Calculated properties

| Compound | Symmetry | System | Theory | Result | expt. |
|---|---|---|---|---|---|
| rhombohedral vanadium lead oxide VPbO2 | R-3m | +1% uniaxial strain along [11-20] | DFT (PBEsol) | average DOS within approximately ±0.2 eV of the Fermi level 0.933 states/eV per atom; Fermi velocity averaged over the Fermi surface 2.264 10⁵ m/s; spin polarization near EF 89.36 %; max. atomic spin moment ms 1.476 Bohr magnetons; strain-induced change in total energy -0.679 meV/atom; uniaxial tensile stress (negative in compression) 0.003 GPa | - |
| orthorhombic TiMo intermetallic | Amm2 | - | DFT (LDA) | average DOS within approximately ±0.2 eV of the Fermi level 1.175 states/eV per atom | - |
| MgMnCo4Au2N2 | I4/mmm | - | AM05 | average DOS within approximately ±0.2 eV of the Fermi level 0.919 states/eV per atom; spin polarization near EF -44.53 %; max. atomic spin moment ms 2.980 Bohr magnetons | - |
| hexagonal NiSn intermetallic | P63/mmc | - | SG4 | average DOS within approximately ±0.2 eV of the Fermi level 0.524 states/eV per atom; Fermi velocity averaged over the Fermi surface 6.930 10⁵ m/s | - |
| Pt3Cd | P-6m2 | - | DFT (PBEsol) | average DOS within approximately ±0.2 eV of the Fermi level 1.071 states/eV per atom; Fermi velocity averaged over the Fermi surface 3.791 10⁵ m/s; Hill shear modulus 61.23 GPa; Young's modulus E in the Hill approximation 168.4 GPa; elastic stiffness coefficient c11 326.2 GPa; elastic stiffness coefficient c12 171.2 GPa | - |
| tetragonal MnNi2Ga intermetallic | P4/mmm | on the lattice of MnIr2Ga | DFT (PBEsol) | average DOS within approximately ±0.2 eV of the Fermi level 0.680 states/eV per atom; Fermi velocity averaged over the Fermi surface 3.550 10⁵ m/s; spin polarization near EF -39.01 %; max. atomic spin moment ms 3.697 Bohr magnetons | unstrained MnNi2Ga (tetragonal martensite): ordered moment 2.83 μB (for Mn, extrapolated to 0 K by fit, polarised neutron scattering) |
| orthorhombic Nb2Sn intermetallic | Cmmm | on the lattice of Hf2Sn | hybrid DFT (HSE06) | average DOS within approximately ±0.2 eV of the Fermi level 0.464 states/eV per atom | - |
| tetragonal lanthanum rhodium copper carbide La2RhCuC | P4/mmm | on the lattice of La2RhAuC | vdW-DF2 | average DOS within approximately ±0.2 eV of the Fermi level 0.580 states/eV per atom | - |
| tetragonal Sb2Al3As5 | I-4m2 | at 3 GPa | GAM | average DOS within approximately ±0.2 eV of the Fermi level 0.198 states/eV per atom | - |
| hexagonal tantalum molybdenum indium carbide TaMoInC | P-6m2 | - | DFT (r2SCAN) | average DOS within approximately ±0.2 eV of the Fermi level 0.475 states/eV per atom | - |
| tetragonal Co2Ni3Ag intermetallic | P4/mmm | +0.75% biaxial strain in the (001) plane | rVV10 | average DOS within approximately ±0.2 eV of the Fermi level 1.121 states/eV per atom; spin polarization near EF -73.03 %; max. atomic spin moment ms 1.717 Bohr magnetons | - |
| beta-WB | Cmcm | +2.4% uniaxial strain along [010] | hybrid DFT (HSE06) | average DOS within approximately ±0.2 eV of the Fermi level 0.342 states/eV per atom; Fermi velocity averaged over the Fermi surface 7.721 10⁵ m/s; strain-induced change in total energy 6.484 meV/atom; uniaxial tensile stress (negative in compression) 8.141 GPa | - |
| cubic magnesium zinc nitride Mg6Zn2N | Fm-3m | - | r2SCAN+rVV10 | average DOS within approximately ±0.2 eV of the Fermi level 0.313 states/eV per atom | - |
| trigonal Ga3NPAs | P3m1 | at 10 GPa | vdW-DF-cx | average DOS within approximately ±0.2 eV of the Fermi level 0.080 states/eV per atom | - |
| cubic Ta2WCu intermetallic | Fm-3m | - | DFT (r2SCAN) | average DOS within approximately ±0.2 eV of the Fermi level 0.789 states/eV per atom; Fermi velocity averaged over the Fermi surface 3.514 10⁵ m/s | - |
| tetragonal Zr2AuAg intermetallic | P4/mmm | on the lattice of Zr2AuZn | HISS | average DOS within approximately ±0.2 eV of the Fermi level 0.917 states/eV per atom; Fermi velocity averaged over the Fermi surface 5.215 10⁵ m/s | - |